{"compound": "a free-standing (100) film of 6 cation layers cut from monoclinic (P21/c) ZrO2", "system": "with 1 NH3 taken up on each face per 28 Å² cell", "method": "r2SCAN+rVV10", "remark": "not checked against measurements", "interlayer spacing between cation layers 1 and 2 (numbered from the surface, averaged over both faces) [Å]": 2.229, "interlayer spacing between cation layers 2 and 3 (numbered from the surface, averaged over both faces) [Å]": 2.807, "interlayer spacing between cation layers 3 and 4 (numbered from the surface, averaged over both faces) [Å]": 2.257}
{"compound": "antipolar Pbca Hf0.5Zr0.5O2 (211) slab in vacuum (2 cation layers)", "system": "hkl relative to a 10.0 Å × 5.2 Å × 5.1 Å cell, alternating Hf and Zr cation planes, unpassivated", "method": "r2SCAN+rVV10", "remark": "not checked against measurements; it may have no barrier to the lower form; only metastable", "vertical distance from cation layer 1 to cation layer 2, counted from the face where the vacuum level is higher [Å]": 2.960}
{"compound": "Pca2_1 HfO2 (101) slab in vacuum (8 cation layers)", "system": "polarization along c, 1 F⁻ adsorbed on the positive surface and 1 H⁺ on the negative surface per 36 Å² cell", "method": "r2SCAN+rVV10", "remark": "not checked against measurements", "cation-plane spacing d(1–2), numbered inwards from the face at the positive end of the polarisation [Å]": 1.654, "cation-plane spacing d(2–3), numbered inwards from the face at the positive end of the polarisation [Å]": 1.829, "cation-plane spacing d(3–4), numbered inwards from the face at the positive end of the polarisation [Å]": 1.813, "cation-plane spacing d(4–5), numbered inwards from the face at the positive end of the polarisation [Å]": 1.822, "cation-plane spacing d(5–6), numbered inwards from the face at the positive end of the polarisation [Å]": 1.780, "cation-plane spacing d(6–7), numbered inwards from the face at the positive end of the polarisation [Å]": 1.911}